Computed values

Crystal  Space group  Method  Result
SrPdZnSi2  I-4m2  r²SCAN  bulk modulus B0 92 GPa
Al11 N1 O15  P1  r²SCAN  Bader partial charge averaged over Al sites 2.58 e; Bader partial charge averaged over O sites -1.73 e; Bader partial charge averaged over N sites -2.43 e
B4 Bi2 Ca1 O10  P-1  r2SCAN shifted to the HSE06 gap  refractive index n at 8° from [010] (λ = 589 nm) 1.91; refractive index at 45° from [001] at a wavelength of 589 nm 1.95; refractive index at 589 nm in a direction 30° from the a axis 1.97
Ag1 Ge2 P4 Si1  Fmm2  r²SCAN  ωp 3.48 eV; √⟨v_F²⟩ 7.53 ×10⁵ m/s; product of electrical resistivity ρ and carrier mean free path λ 32.9 ×10⁻¹⁶ Ω m²; minimum unscreened plasma frequency 1.43 eV; plasma frequency along the direction where it is highest 5.64 eV; ρ0λ along the best axis 13.4 ×10⁻¹⁶ Ω m²
Pd1 Pt1 Te4  P2/m  r2SCAN+rVV10  σ_abs/V for a small spherical nanoparticle in water at λ = 400–700 nm 15 μm²/μm³; σ_abs/V for a small spherical nanoparticle in water at λ = 700–1350 nm 3.7 μm²/μm³
ZrPd6Zn5  Cmmm  r²SCAN  σ_abs/V for a small spherical nanoparticle in water at λ = 400–700 nm 14 μm²/μm³; σ_abs/V for a small spherical nanoparticle in water at λ = 700–1350 nm 5.2 μm²/μm³
Cs1 Gd1 O8 Se2  P-3  r²SCAN  Gd quadrupolar coupling magnitude 182 MHz; highest pure quadrupole resonance frequency of gadolinium 91.0 MHz; Se-site Vzz -6.22 ×10²¹ V/m²; Se quadrupolar asymmetry parameter ηQ 0.00
C1 Sc4 Si2  C2/m  r²SCAN  logarithmic volume derivative of the magnetic moment 0.03; modulus of hydrostatic compression 100 GPa